Computed values

According to RPBE, TiCoGe2Si2 [#160] has an average DOS within approximately ±0.4 eV of the Fermi level of 0.396 states/eV per atom.

According to PW91, Cd on the In site (Cd_In) (11-fold site) in Ag3In4 [#38] (25% Cd) has an average DOS within approximately ±0.4 eV of the Fermi level of 0.321 states/eV per atom.